near-interfacial silicon vacancy in a SiO2/Si0.75Ge0.25 heterostructure ((110) orientation, Si0.75Ge0.25 strained in plane to match silicon), 4.5 Å into the Si0.75Ge0.25 from interface 2, at a site bonded to 1 Ge + 3 Si
functional: HSE06 hybrid DFT
remark: one site in one model; one charge is only metastable; a broken-symmetry spin state; this method missed its lab check
+1/0 trap level above the Si0.75Ge0.25 valence band edge: -0.20 eV
trap level (+1/0) below EC of Si0.75Ge0.25: 1.09 eV
(+1/0) charge transition level above the VBM of amorphous SiO2: 3.66 eV
E_CBM(a-SiO2) − ε(+1/0): 3.81 eV

N on Si's site near the interface of HfO2/SiO2 on Si0.75Ge0.25(001) strained to Si, 2.7 Å into the Si0.75Ge0.25 from interface 1, the upper (001) face of Si0.75Ge0.25 against SiO2
functional: HISS
remark: one site in one model; the same calculation in HSE06 missed its lab check
0/-1 trap level above the Si0.75Ge0.25 valence band edge: 0.85 eV

Si vacancy near the interface of pseudomorphic Si0.75Ge0.25 on Si(001), 3.4 Å into the Si0.75Ge0.25 from interface 1, at a site bonded to 4 Si
functional: HSE06 hybrid DFT
remark: one site in one model; one charge is only metastable; this method missed its lab check
+2/+1 trap level above the Si0.75Ge0.25 valence band edge: -0.25 eV
trap level (+2/+1) below EC of Si0.75Ge0.25: 1.16 eV
defect level (+2/+1) above EV of silicon: 0.01 eV
separation of the Si conduction-band bottom from the +2/+1 charge-state transition level, E_CBM − ε: 1.11 eV